Be4SO3 (Amm2), -1% biaxial strain in the (001) plane by SevenNet-0 (machine-learned potential) -> energy difference ΔE with respect to the unstrained lattice 1.953 meV per atom, direction-averaged in-plane stress σ_ip (positive for tension) -3.613 GPa